When a complex of a Ta atom occupying a Hf lattice site and a H interstitial (Ta_{Hf}–H_{i}) in ordered Hf0.5Zr0.5O2 (No. 7) (spin-polarized, total moment 1 μB at charge state -1 and 0 μB at charge state -2, not the lowest-energy structure but a metastable one at charge state -2) is calculated with DD-r2SCAN (remark: a lower electronic state was found; such values missed their lab check), the vertical electron photoionization energy of the defect in charge state -2 is 2.02 eV.
We ran HSE06 on a complex of a substitutional Se atom and a H interstitial (Se_{Si}–H_{i}) in diamond cubic silicon (No. 227) (charge 0, spin 1/2, about C3v symmetry, nucleus: Si with 4 Si at 2.35 to 2.36 Å, 3.76 Å from the atom with the most spin, mean of 6 alike) (remark: the cell is far too small for this state; the isotropic part lacks core polarization) and found that its Fermi-contact hyperfine coupling a for silicon-29 is -20.8 MHz and its axial spin-dipolar term b of the ²⁹Si A-tensor (A∥ = a_iso + 2b) is -0.93 MHz.
We ran harmonic transition-state theory on RPBE//rev-vdW-DF2 on the surface step MoCl4* + SiI3* → MoCl3* + SiClI3* at Si-terminated MoSi2(10-11) in its hexagonal phase (remark: the surface itself rearranges; a lower path, on which other bonds change too, may exist) and found that its log10 of the site-normalized backward rate constant in s⁻¹ at unit coverages, 300 °C is -0.1.
We ran ωB97M-V//ωB97X-D3(BJ) on the gas-phase dissociation TeCl(NHtBu)⁺ → TeCl⁺ + NHtBu (remark: not checked against measurements; the ion is at best metastable) and found that its dissociation energy at 0 K is 3.27 eV.
We ran HSE06 on interstitial B in Al4Sb3As (P-43m) (an ordered alloy, with the pure elements as reservoirs) (remark: a lower state may be missing; not checked against measurements) and found that its defect formation energy at mid-gap is 3.51 eV, its most stable charge state with the Fermi level at midgap is 1 e, its ΔE_f(q = +1) with the Fermi energy at the VBM is 2.80 eV, its ΔE_f(q = 0) with the Fermi energy at the VBM is 3.80 eV and its ΔE_f(q = -1) with the Fermi energy at the VBM is 4.81 eV.
We ran ωB97M-V with measured sublimation enthalpies and rev-vdW-DF2's formation energy of the solid on the reaction Sc(N(CH3)2)3(g) + 3/2 Si2Cl6(g) → ScSi(s) + 2 SiCl4(g) + 3 CH3NCH2(g) + H2(g) + HCl(g) (remark: this method missed its lab check) and found that its enthalpy change of the reaction at 298 K is 2.68 eV.
When a Se atom occupying an O lattice site (Se_{O}) in monoclinic gallia (threefold O site, two Ga_oct nearest neighbors, charge +2, off-center Se relaxation) is calculated with r²SCAN, the shortest Se–O distance among the neighbors of Se and of its initial site is 1.86 Å, the stretching constant k(Se–O) for the nearest O among atoms neighboring Se or its starting site is 14.1 eV/Å², the shortest Se–Ga distance among the neighbors of Se and of its initial site is 2.36 Å, the stretching constant k(Se–Ga) for the nearest Ga among atoms neighboring Se or its starting site is 8.7 eV/Å², the Se–Ga distance for the 2nd nearest Ga atom among the neighbors of Se and of its initial site is 2.43 Å and the Se–Ga stretching force constant for the 2nd nearest Ga atom among the neighbors of Se and of its initial site is 6.7 eV/Å².
We ran r2SCAN molecular dynamics on the recoil ejection of H from the surface of hydroxylated monoclinic ZrO2(001), with 7.5 bridging OH per nm² (kick along the outward normal to the H atom, which has 1 H-O bond to the surface and is outermost, 1.07 nm² cell at 0 K, one trajectory after a recoil of 6.695 eV) and found that its elevation of H relative to its starting height at an elapsed time of 1.56 fs is 0.53 Å, its elevation of H relative to its starting height at an elapsed time of 3.48 fs is 1.04 Å, its elevation of H relative to its starting height at an elapsed time of 6.55 fs is 1.54 Å, its elevation of H relative to its starting height at an elapsed time of 11.37 fs is 2.05 Å and its elevation of H relative to its starting height at an elapsed time of 16.3 fs is 2.52 Å.
When a Cl atom (in AlCl; bonded to Al) of reacted AlCl3 (split into AlCl (on N) and 2 × Cl (on Si)) on clean β-Si3N4(10-10) slab (surface concentration Γ = 0.76 nm⁻²) is calculated with HSE06 ΔSCF on r2SCAN+rVV10 geometries (remark: its lab check passed, but had no case like this; other products may be lower), the Cl 2p3/2 core-level binding energy (CLBE, from the surface's pre-adsorption vacuum level, aligned to one measured peak) is 205.10 eV.
When a C atom (in C4H12NO3Si; bonded to 3 H and C; one of 3 alike) of the adsorbed product of the step O-SiH2(NHtBu)* + O3 → O-SiH(NHtBu)(OOOH)* (earlier: SiH2(NHtBu)2 binds at O-H and loses NHtBu as tBuNH2) on (101) face of alpha-cristobalite SiO2 carrying 4.9 hydroxyls per square nanometre as single silanols (surface concentration Γ = 0.61 nm⁻²) is calculated with HSE06 ΔSCF on r2SCAN+rVV10 geometries (remark: not checked against measurements; the product may have lower forms), the core-level C 1s binding-energy shift (relative to C bonded to 3 H and C in gaseous SiH2(NHtBu)2) is 0.08 eV.
We ran PBEsol on HSE06 geometries on a complex of a Cl atom occupying an O lattice site and a Si atom occupying an Al lattice site (Cl_{O}–Si_{Al}) in corundum (aluminium oxide) (charge -1, spin 1/2, about C1 symmetry, nucleus: Si with 3 O at 1.84 to 2.03 Å, part of the defect and with the most spin) (remark: the isotropic part lacks core polarization) and found that its Fermi-contact hyperfine coupling a for silicon-29 is -747 MHz and its axial spin-dipolar term b of the ²⁹Si A-tensor (A∥ = a_iso + 2b) is -75.4 MHz.
When the reaction Sc(OCH3)3* → Sc vacancy + Sc(OCH3)3(g) at a top Sc atom (originally bonded to 6 F) on ScF3(100) at its sixfold site (1.62 nm² cell) is calculated with r2SCAN+rVV10 (remark: not checked against measurements; includes a rearrangement of the surface; the vacancy's form may be peculiar to r2SCAN+rVV10), the E_des(etch product) is 4.86 eV.
We ran HSE06 on a Mn atom occupying a Ga lattice site (Mn_{Ga}) in monoclinic IGZO (No. 10) (Ga and Zn ordered in rows, charge -1, spin 5/2, about Cs symmetry, nucleus: Mn with 5 O at 2.06 to 2.27 Å, part of the defect and with the most spin) (remark: transition-metal guests' couplings missed their lab check; the orbital term is left out, and may be large) and found that its smallest-magnitude principal value of the ⁵⁵Mn hyperfine tensor is -147 MHz, its principal value of A(⁵⁵Mn) with the second-largest magnitude is -150 MHz, its ⁵⁵Mn hyperfine matrix eigenvalue with the largest absolute value is -150 MHz and its core-polarization contribution to the ⁵⁵Mn isotropic hyperfine constant is -235 MHz.
When a substitutional Cr atom (Cr_{C}) in diamond (carbon) (q = +1, 1 unpaired spin) is calculated with r²SCAN (remark: rough, as its electronic state depends on the k-points), the Cr off-site displacement Δr is 0.02 Å.
When a Ga atom (bonded to 4 O at 1.82 to 1.89 Å) (the higher in coupling of 2 such) in a-InGaZnO (In:Ga:Zn = 1:3:2) (defect-free quenched configuration #8) is calculated with r2SCAN with semicore states (remark: such values missed their lab check; a learned potential made the glass), the C_Q (e²qQ/h) of ⁷¹Ga is 16.5 MHz.
When the reaction SiH2Cl2* → SiH2Cl* + Cl* on Si-terminated NiSi2(111) precovered with 15.6 Ni per nm² (1.15 nm² cell) is calculated with RPBE//rev-vdW-DF2 (remark: an adsorbed state may be short-lived; it may split as it lands), the forward activation barrier from the adsorbed reactant is 0.41 eV.